Within PBEsol, K<sub>5</sub>Sr<sub>3</sub>Nb<sub>4</sub>Mo<sub>4</sub>O<sub>24</sub> (space group C2, monoclinic) is found to have a shear modulus G of 111 GPa and a Young's modulus of 280 GPa.